DFT results

- Cr$_{3}$C$_{2}$(001) [Pnma]/InSb(110) [F$\bar{4}$3m]: r²SCAN+rVV10 (remark: this method failed a lab check: work of separation) work of separation W$_{sep}$ 1.97 J m-2